Relaxed structures from a DFT study of Al on Hf's site next to Al on Hf's site in HfO2 (Pca21)

They can include metastable forms, forms that only their symmetry keeps from distorting, and reference structures, such as a clean host or a free molecule. Many lattices were held, and may come from another functional. Learned potentials proposed many of the starting structures, and made any amorphous part.

A supercell with the defect (2 Al, 46 Hf and 96 O atoms, charge -1, net moment 1 μB), relaxed in HSE06:
144
Lattice="-5.2461 -10.0602 5.0588 -5.2461 5.0301 -10.1176 5.2461 -5.0301 -10.1176" pbc="T T T"
Hf -0.163 -1.188 -17.701
O -1.502 -4.855 -16.451
O -1.442 0.189 -16.428
O -0.713 -2.17 -15.914
Hf -2.472 -6.202 -15.179
Hf 0.15 -3.859 -15.188
Hf -2.461 -1.174 -15.175
O -3.83 -5.221 -13.901
O -1.21 -4.854 -13.926
O -3.776 -0.149 -13.905
O -1.181 0.178 -13.89
O -4.533 -7.88 -13.363
O -1.9 -7.223 -13.398
O 0.717 -2.891 -13.364
O -4.517 -2.841 -13.388
O -1.902 -2.182 -13.382
Hf -0.173 -6.204 -12.661
Hf 2.467 -3.899 -12.688
Hf -2.794 -8.876 -12.627
Hf -5.432 -6.213 -12.627
Hf -2.798 -3.855 -12.642
Hf -0.154 -1.197 -12.638
Hf -2.759 1.189 -12.616
O -4.044 -10.243 -11.372
O -1.413 -9.901 -11.379
O -4.051 -5.206 -11.368
O 1.219 -5.23 -11.416
O -1.411 -4.853 -11.406
O 3.828 -4.858 -11.37
O -4.015 -0.189 -11.389
O -1.395 0.181 -11.34
O -0.714 -7.217 -10.88
O 1.931 -2.868 -10.878
O -0.703 -2.191 -10.862
O -3.34 -7.875 -10.845
O -5.984 -7.22 -10.833
O -3.323 -2.853 -10.844
O -5.95 -2.17 -10.845
O -3.319 2.183 -10.843
Hf -2.448 -11.243 -10.108
Hf -5.071 -8.883 -10.096
Hf 0.181 -8.875 -10.114
Hf -2.437 -6.19 -10.093
Hf 2.806 -6.21 -10.105
Hf 0.189 -3.865 -10.136
Hf -5.068 -3.836 -10.095
Hf -2.435 -1.186 -10.102
Hf -5.04 1.174 -10.115
O -1.193 -9.899 -8.859
O -1.176 -4.851 -8.895
O -3.805 -0.189 -8.874
O -6.456 0.194 -8.888
O -3.82 -10.252 -8.844
O -3.818 -5.203 -8.822
O 1.426 -5.22 -8.84
O 4.048 -4.859 -8.843
O -6.449 -4.839 -8.845
O -1.182 0.191 -8.77
O -1.896 -7.246 -8.366
O 0.75 -2.827 -8.393
O -1.907 -12.252 -8.326
O -4.534 -7.874 -8.313
O 0.707 -7.874 -8.33
O -7.14 -7.193 -8.308
O 3.345 -7.213 -8.318
O -4.543 -2.832 -8.31
O -7.188 -2.175 -8.325
O -1.873 -2.206 -8.34
O -4.507 2.189 -8.339
Hf -0.184 -11.243 -7.573
Hf -2.791 -8.878 -7.578
Hf 2.423 -8.88 -7.598
Hf -5.407 -6.178 -7.556
Hf -8.044 -3.856 -7.568
Hf -5.443 -1.152 -7.6
Hf -0.179 -1.227 -7.55
Hf -0.192 -6.171 -7.542
Hf 2.392 -3.865 -7.545
Hf -2.8 -3.807 -7.52
Hf -2.791 1.104 -7.506
O -1.598 -5.041 -6.469
O -4.218 -0.027 -6.441
O -4.043 -10.249 -6.307
O 1.175 -10.24 -6.321
O -1.441 -9.904 -6.319
O -9.3 -5.22 -6.314
O 1.132 -5.156 -6.255
O -4.115 -5.106 -6.287
O -6.693 -4.85 -6.315
O -1.574 -0.181 -6.203
O -0.712 -12.242 -5.762
O -3.352 -7.863 -5.811
O 1.9 -7.87 -5.8
O -0.723 -7.262 -5.792
O -5.951 -7.21 -5.778
O -8.59 -2.851 -5.792
O -0.363 -2.593 -5.835
O -5.954 -2.159 -5.794
O -3.323 2.175 -5.761
O 1.855 -2.841 -5.726
O -3.208 -2.685 -5.731
Hf -2.437 -6.197 -5.051
Hf 0.165 -13.929 -5.048
Hf -2.469 -11.264 -5.036
Hf -5.067 -8.89 -5.035
Hf 0.161 -8.895 -5.048
Hf -7.684 -6.211 -5.027
Hf -5.047 -3.781 -5.015
Al 0.412 -3.928 -4.804
Al -2.493 -1.205 -4.842
O -1.062 -4.832 -3.933
O -3.786 -0.241 -3.904
O -3.827 -10.239 -3.773
O -1.208 -9.881 -3.78
O -9.058 -5.198 -3.784
O -3.767 -5.176 -3.784
O -6.415 -4.843 -3.795
O -1.207 0.178 -3.762
O -4.501 -7.855 -3.274
O -1.895 -2.155 -3.339
O -1.922 -12.248 -3.219
O -7.153 -7.222 -3.241
O -1.889 -7.192 -3.235
O -4.519 -2.855 -3.218
O 0.738 -2.883 -3.232
Hf -0.15 -6.175 -2.563
Hf -2.739 -3.821 -2.558
Hf -2.799 -8.869 -2.508
Hf -5.416 -6.209 -2.525
Hf -0.164 -1.206 -2.535
O -1.434 -9.88 -1.251
O -4.037 -5.225 -1.26
O -1.398 -4.851 -1.326
O -4.093 -10.236 -1.249
O -5.985 -7.299 -0.778
O -3.341 -7.895 -0.71
O -3.311 -2.863 -0.736
O -0.717 -2.201 -0.749
Hf -2.448 -11.222 0.033
Hf -2.451 -6.204 -0.021
Hf -5.103 -8.917 0.053
O -3.83 -10.255 1.279
O -3.833 -5.226 1.262
O -4.553 -7.898 1.809
